| crystal | space group | case | functional | remark | result |
|---|---|---|---|---|---|
| the third transition state in the aqueous cleavage of the Ge-Ge bond of Ge(OGeH3)3-GeH3 (a cluster model of germanium under its native oxide) by water | - | 3 further explicit waters, in pure water, associative path; at this point: 2 H transfers | ωB97M-V/SMD//B3LYP-D4 | - | intrinsic atomic orbital charge on the central Ge 1.71 e; intrinsic atomic orbital charge on the leaving Ge -0.12 e |
| free pair of neutral fluorine and titanium atoms | - | lowest-energy state found, ratio of the interatomic potential to the unscreened nuclear repulsion | scalar-relativistic r2SCAN | not checked against measurements; r2SCAN's free Ti atom has a configuration that isn't the lowest in CCSD(T) | screening function (1.3 Å apart) 0.000419; screening function (1.4 Å apart) -0.00121; screening function (1.5 Å apart) -0.00233 |
| 3C-SiC | F-43m | interstitial N, 3C polytype, charge 0, spin 1/2, about C2v symmetry, nucleus: C with 4 Si at 1.85 to 1.89 Å, 2.79 Å from the atom with the most spin, mean of 4 alike | DFT-HSE06 | - | isotropic ¹³C hyperfine coupling a 16.1 MHz; axial ¹³C hyperfine coupling b (A∥ = a + 2b) 2.65 MHz; net spin on the atom (in its Voronoi cell) 0.024 electrons; net s spin on the atom (in its PAW sphere) 0.003 electrons; net p spin on the atom (in its PAW sphere) 0.012 electrons |
| Re | P63/mmc | Mo on Re's site | optB86b-vdW on r2SCAN geometries | not checked against measurements | solution energy (against bulk Mo) 0.46 eV |
| NH<sub>3</sub>-induced Al–O bond scission in Al(OH)<sub>2</sub>(H<sub>2</sub>O)-OSi(OH)<sub>3</sub> (a cluster representing aluminum silicate) in water | - | extra explicit waters: 3, etchant: 1 M, path: new group binds to the metal first | ωB97M-V/C-PCM//B3LYP-D4 | this method missed its lab check; includes the metal's uptake of water; the metal may hold too few waters; forms with a further bridge, which can be much lower, were left out | Gibbs energy of the reactant complex relative to the separated reactants (25 °C) -41.9 kJ/mol; Gibbs energy of the first transition state relative to the separated reactants (Al-N forms, 25 °C) 3.8 kJ/mol; Gibbs energy of the first intermediate relative to the separated reactants (with the bond whole and a new group other than water on the metal, 25 °C) -20.1 kJ/mol; Gibbs energy of the second transition state relative to the separated reactants (2 H transfers, 25 °C) 10.1 kJ/mol; Gibbs energy of the second intermediate relative to the separated reactants (with the bond whole and a new group other than water on the metal, 25 °C) -5.4 kJ/mol; Gibbs energy of the third transition state relative to the separated reactants (Al-O breaks, 25 °C) 6.5 kJ/mol |
| niobium phosphide (NbP) | I4<sub>1</sub>md, No. 109 | free-standing 1.17 nm thick (100) film, 7-layer slab | RPBE on rescaled r2SCAN geometries | functionals differ widely on its moments | largest atomic magnetic moment 0.32 μB; lowest atomic magnetic moment (negative if opposed to the largest) -0.04 μB; net sum of the atomic magnetic moments (per 28-atom cell) 0.56 μB |
| the gas-phase dissociative electron attachment e⁻ + MoO2F2 → MoO2F⁻ + F | - | - | CCSD(T)//ωB97X-D3(BJ) | not checked against measurements; some of this molecule's thresholds have a large triples correction | thermochemical threshold energy at 0 K 3.30 eV |
| O-vacancy defect near the interface of an amorphous ZrO<sub>2</sub> film on amorphous SiO<sub>2</sub> | - | 0.3 Å into the amorphous ZrO2 from interface 1, total charge +2, reaction: H in the O vacancy + H on a nearby anion → the vacancy + H2 | DFT-HSE06 | one path at one site in one model; not checked against measurements | reverse barrier 1.59 eV |
| bare Mo(110) | - | reaction SiH2Cl* → SiH2* + Cl* (further dissociation; following SiH2Cl2 → SiH2Cl* + Cl*; the grafted Si is bonded to three Mo of the surface), 1.12 nm² cell | r2SCAN+rVV10 | - | zero-point correction to the activation barrier 0.00 eV; zero-point correction to the reaction energy 0.00 eV |
| non-crystalline InGaZnO<sub>4</sub> formed by cooling at 270 kelvin per picosecond | - | Zn atom (bonded to 3 O and 1 H; to 4 O without the defect; 1.78 Å from the defect) at an O vacancy holding two H (charge 0; as two H on metals; the missing O was bonded to 1 In, 1 Ga and 2 Zn; nearest metals Ga at 1.8 Å, Zn at 2.0 Å, In at 2.2 Å, Zn at 2.3 Å and In at 3.6 Å) | DFT-r2SCAN | such values missed their lab check; a learned potential made the glass | quadrupole coupling C_Q of ⁶⁷Zn 20.1 MHz; field-gradient asymmetry η 0.55 |
| the gas-phase reaction HfCpCl3 + cyclo[OSiH2OSiH2] → Hf(OSiH2OSiH2(cyclo[CHCHCHCHCH]))Cl3 | - | second reactant: a molecular model of a siloxane ring of two Si; surface modeled: silica | transition-state theory with Eckart tunneling on ωB97M-V//ωB97X-D3(BJ) | not checked against measurements | log10 of the rate constant in cm³ molecule⁻¹ s⁻¹ (100 °C, high-pressure limit) -25.3; log10 of the rate constant in cm³ molecule⁻¹ s⁻¹ (200 °C, high-pressure limit) -23.3; log10 of the rate constant in cm³ molecule⁻¹ s⁻¹ (300 °C, high-pressure limit) -21.9; log10 of the rate constant in cm³ molecule⁻¹ s⁻¹ (400 °C, high-pressure limit) -20.8 |
| amorphous 2:2:1 indium-gallium-zinc oxide | - | O atom (bonded to 2 In and 2 Ga at 1.80 to 2.29 Å), melt-quench model no. 4, without defects | LAK on r2SCAN geometries | such values missed their lab check; a learned potential made the glass | quadrupole coupling C_Q of ¹⁷O -3.55 MHz |
| bare TiSi<sub>2</sub>(001) in the C54 phase | - | reaction Hf(NMe2)4 → C8H23HfN4* + H* (by C-H scission; Hf(NMe2)4 = tetrakis(dimethylamido)hafnium) at a full inhibitor layer of butylphosphonic acid (bound by BuPO3H2 → PC4H10O3* + H*; 3.8 per nm²), cell footprint 1.57 nm² | rev-vdW-DF2//r2SCAN+rVV10 | not checked against measurements; an unconfirmed saddle; the slab has a lower form | transition-state energy (relative to the separated reactants) 1.04 eV; activation barrier (from the adsorbed state) 1.77 eV; shift of the transition-state energy by the inhibitor (inhibited less uninhibited surface, each at its best site) 3.30 eV |
| amorphous In-Ga-Zn oxide (In:Ga:Zn = 10:1:1) | - | In atom (bonded to 6 O; 3.86 Å from the defect) at an O vacancy (charge 0; the missing O was bonded to 3 In; nearest metals In at 1.5 Å, In at 1.9 Å, In at 2.6 Å, In at 3.0 Å and In at 3.5 Å) | LAK on r2SCAN geometries | such values missed their lab check, which had only other elements; a learned potential made the glass | quadrupole coupling C_Q of ¹¹⁵In -147 MHz |
| Si(111), with one H on each top Si atom | - | etch step (*Si)SiH2Cl + HCl(g) → *SiH + SiH2Cl2(g) (HCl breaking the last Si-Si back bond), 1.15 nm² cell | transition-state theory on r2SCAN+rVV10 | this method missed its lab check on barriers | log10 of the rate of crossing the barrier in s⁻¹ (from the gas at 1 Torr, per free site, 25 °C) -18.4; log10 of the rate of crossing the barrier in s⁻¹ (from the gas at 1 Torr, per free site, 250 °C) -9.5; log10 of the rate of crossing the barrier in s⁻¹ (from the gas at 1 Torr, per free site, 600 °C) -4.6; log10 of the rate constant of crossing the barrier in s⁻¹ (from the adsorbed state, 25 °C) -12.3; log10 of the rate constant of crossing the barrier in s⁻¹ (from the adsorbed state, 250 °C) -2.1 |
| free pair of neutral manganese and germanium atoms | - | lowest-energy electronic solution found, vs. two non-interacting atoms | scalar-relativistic r2SCAN | not checked against measurements | interaction energy (2 Å apart) -1.535 eV; interaction energy (2.2 Å apart) -2.205 eV |
| amorphous TiO<sub>2</sub> film surface with an areal OH density of 4.1/nm² | - | reaction [C4H10O3P]H* + Hf(NMe2)4 → [C4H10O3P]Hf(NMe2)3* + HNMe2 (Hf(NMe2)4 = tetrakis(dimethylamido)hafnium) at a full inhibitor layer of butylphosphonic acid (bound by BuPO3H2 + OH* → PC4H10O3* + H2O; 3.4 per nm²), 1.46 nm² periodic slab, gas held at 10 Pa | transition-state theory on rev-vdW-DF2//r2SCAN+rVV10 | not checked against measurements; from a constrained structure, not a true saddle; one patch of a glass that a learned potential made; with estimated vibrations | log10 of the rate constant of the reaction from the adsorbed state in s⁻¹ (250 °C) 9.7; log10 of the reverse rate constant in s⁻¹ (250 °C) 5.5; log10 of the reaction probability per collision (250 °C) -1.8 |
| monoclinic ZrO<sub>2</sub>(-111) hydroxylated to 4.5 bridged OH groups/nm² | - | Zr atom (in C9H24N3Zr; bonded to 3 N, and to 2 O of the surface) of the adsorbed product of the step O-H* + Zr(NEtMe)4 → O-Zr(NEtMe)3* + HNEtMe, adsorbed at an areal density of 0.75/nm² | PBEsol ΔSCF on r2SCAN+rVV10 geometries | its lab check passed, but had no case like this; the product may have lower forms; less sure for a transition metal in a compound | core-level Zr 3d5/2 binding-energy shift (relative to the substrate's own line) -0.78 eV |
| hydrogen-terminated Si(001)-2×1 surface | - | reaction Si2H6(g) + H* → Si2H5* + H2(g) (exchange with a surface group; the molecule's Si atom gives one of its own H atoms to the leaving group, and takes the surface's) at a surface Ge atom next to Si, cell cross-section 2.36 nm² parallel to the surface | transition-state theory on rev-vdW-DF2//r2SCAN+rVV10 | not checked against measurements | log10 of the rate of crossing the barrier in s⁻¹ (from the gas at 1 Torr, per free site, 400 °C) -9.5; log10 of the rate of crossing the barrier in s⁻¹ (from the gas at 1 Torr, per free site, 600 °C) -6.4; log10 of the rate of crossing the barrier in s⁻¹ (from the gas at 1 Torr, per free site, 800 °C) -4.4; log10 of the rate of crossing the barrier in s⁻¹ (from the gas at 1 Torr, per free site, 1000 °C) -3.0; log10 of the rate constant of crossing the barrier in s⁻¹ (from the adsorbed state, 400 °C) -1.1; log10 of the rate constant of crossing the barrier in s⁻¹ (from the adsorbed state, 600 °C) 2.3 |
| amorphous indium-gallium oxide (1:1 In:Ga) | - | O atom (bonded to 2 In and 1 Ga at 1.84 to 2.20 Å), melt-quench model no. 3, without defects | LAK on r2SCAN geometries | such values missed their lab check; a learned potential made the glass | quadrupole coupling C_Q of ¹⁷O 4.51 MHz |
| Sc(C<sub>2</sub>H<sub>5</sub>)I<sub>2</sub> on Al/Sc-terminated Al<sub>3</sub>Sc(111) | - | - | rev-vdW-DF2 | - | net Bader charge on the adsorbate -0.43 e; work function change on adsorption (one adsorbate per 1.16 nm²) -0.06 eV; highest harmonic wavenumber of the adsorbate 2999 cm-1 |
| aqueous-phase reaction of H2O with GeH<sub>2</sub>(OH)-GeH<sub>3</sub> (Ge cluster model) that breaks the Ge-Ge bond | - | direct mechanism in pure water, no adduct, 3 extra explicit H2O | r2SCAN-D4/SMD//B3LYP-D4 | this method missed its lab check; ωB97M-V's barriers for Ge and SiGe are far above those from measured etch rates | Gibbs energy barrier at 25 °C (largest rise from the reactants or any minimum reached first) 137.9 kJ/mol; log10 of the Eyring rate per bond in s⁻¹ (25 °C, in pure water) -11.4 |
| cluster of 5 Cu atoms on a 1L h-BN sheet | - | lowest-energy non-flat-lying structure | r2SCAN+rVV10 | - | shortest Cu-Cu distance within the cluster 2.31 Å; shortest distance to a surface N atom 2.01 Å; net Bader charge on the cluster 0.01 e; net Hirshfeld spin moment on the cluster 0.9 μB; adhesion energy against the free cluster frozen in this shape (positive if bound) 1.44 eV |
| aluminum antimonide (AlSb) | F-43m, No. 216 | substitutional Sn impurity at the Al site, charge state +1, free-carrier scattering neglected, defect concentration 1 × 10²⁰ cm⁻³, T = 300 K, RTA | PBEsol (partly with r2SCAN force constants) + T-matrix and Boltzmann transport | the same calculation in r2SCAN missed its lab check on dopants that give free carriers; the defect's scattering is probably a little low | phonon frequency (below which 50% of the heat is carried) 1.1 THz; phonon mean free path (below which 50% of the heat is carried) 370 nm |